DFT results

AlB4N5 in I-4, +3% biaxial strain in the (001) plane by DFT (r2SCAN) (remark: without LO-TO splitting) → ω$_{max}$(Γ) 1006 1/cm
β-indium(II) selenide in P6$_{3}$/mmc, ε_[11$\bar{2}$0] = -1%, uniaxial by r²SCAN+D3(BJ) → lowest ω$_{opt}$(Γ) (< 0 if imaginary) 16.39 1/cm
CdGaPSe in R3m by WC → volume per atom 24.0 Å³ per atom
Sc$_{2}$AgF$_{8}$ in C2/m by mBEEF → DOS within ~0.4 eV of E$_{F}$ 0.211 states/eV per atom
TaMo$_{2}$AlB$_{8}$ in P6/mmm by DFT-PBEsol → lowest ω$_{opt}$(Γ) (< 0 if imaginary) 95.38 1/cm, e-ph resistivity at 300 K (I ∥ ab) 22.56 μΩ cm, ρ$_{ph}$(300 K) along c 56.56 μΩ cm, electron-phonon coupling constant λ 0.650, electronic mean free path at T = 300 K 4.453 nm
BaNi$_{3}$Cu$_{2}$ in P6/mmm by TM → volume per atom 14.9 Å³ per atom
KMg$_{4}$SbBi$_{2}$ in P4/mmm, ε_[001] = +0.8%, uniaxial by WC → volume per atom 31.3 Å³ per atom
CsNa$_{2}$BN$_{2}$ in I4/mmm by DFT (LDA) (remark: doubtful) → electron band mass 0.56 m_e
ScAl2In3Se6 in Cm by MACE-MPA-0 (machine-learned potential) → G$_{H}$ 16.68 GPa, VRH-averaged elastic modulus E 43.65 GPa, max. Γ phonon freq. (computed cell) 279.9 1/cm, ΔE$_{mix}$ vs. R3m ScInSe$_{2}$ and R3m AlInSe$_{2}$ 19.39 meV atom⁻¹, isotropic Poisson ratio (VRH) 0.308, longitudinal sound speed in the polycrystalline material 3.432 km s⁻¹
InGa2Zn in P4/mmm, on the lattice of InGa2Sn by hybrid DFT (HSE06) (remark: doubtful) → average electron speed at the Fermi level 11.50 10⁵ m/s
SrPdF$_{6}$ in Fm$\bar{3}$m by r²SCAN+SOC → volume per atom 19.9 Å³ per atom
vanadium digermanide in I4/mmm by hybrid DFT (HSE06) → enthalpy of formation -0.13 eV/atom